## BaSrBiSbO6 (R3)
LC-ωPBE results
calculated energy gap: 8.17 eV

## In2Se2S (Cm, no. 8)
rVV10 results
formation energy from the elements: -0.53 eV per atom

## KZn2BO3Cl2 (R32, no. 155)
r2SCAN+D3(BJ)-ATM results
remark: without LO-TO splitting
highest phonon wavenumber at q = 0 (without LO–TO splitting): 1275 cm-1

## BaMnWO6 (P312, no. 149), under uniaxial strain of -2% in the [11-20] direction
r²SCAN results
remark: without LO-TO splitting
highest phonon wavenumber at q = 0 (without LO–TO splitting): 805 cm-1

## Cd2HgZnTe4 (Pmm2, no. 25)
r2SCAN+rVV10 results
calculated energy gap: 0.77 eV

## LiZrIrPb (F-43m, no. 216)
HSE results
electron effective mass m*: 4.33 m_e

## Ir4Cu3 (R3, no. 146)
HSE results
bulk elastic modulus: 262 GPa

## Ti2Ru2C3 (C2/m, no. 12)
PBEsol+DMFT results
largest paramagnetic-state d-shell local moment at long times: 0.119 μ_B
maximum short-time (τ = 0) d-shell moment: 1.549 μ_B
ratio of the quasiparticle effective mass to the band mass: 1.122

## TiCrIr6 (P4/mmm, no. 123)
GGA-PBEsol results
DOS within ~0.4 eV of EF: 0.725 states/eV per atom
spin polarization ratio near the Fermi energy: 21.12 %
GH: 219.9 GPa
E_VRH: 542.6 GPa
C11: 660.0 GPa
C12: 121.8 GPa

## MgY2SiO6 (I4/m, no. 87)
MS-PBEl results
formation energy from the elements: -3.10 eV per atom

## HfMoGe (Pnma, no. 62), +1.5% (100) biaxial strain
GGA-PBEsol results
remark: without LO-TO splitting
highest phonon wavenumber at q = 0 (without LO–TO splitting): 296 cm-1

## Mn2FeGa (F-43m, no. 216), -3% biaxial (001) strain at constant perpendicular cell length
PET-OMat-S (machine-learned potential) results
remark: without LO-TO splitting
highest phonon wavenumber at q = 0 (without LO–TO splitting): 294 cm-1

## Ba2Ag2Al (Immm, no. 71)
GGA-PBEsol results
θD from elastic constants: 170.9 K

## TaVGa (Imma, no. 74), +1% (100) biaxial strain
r²SCAN results
maximum first-shell bond length around vanadium: 2.546 angstrom
relative change in the (100) interplanar spacing: -0.867 %

## La2CuAu (R-3m, no. 166), at the lattice parameters of La2PtAu
GGA-PBEsol results
basal-plane resistivity scaling figure of merit (ρ0λ): 19.07 10⁻¹⁶ Ω m²
ρλ along the c-axis: 15.20 10⁻¹⁶ Ω m²

## ScAl2Ga2N5 (R3m, no. 160)
mBEEF results
remark: doubtful
electron effective mass m*: 0.28 m_e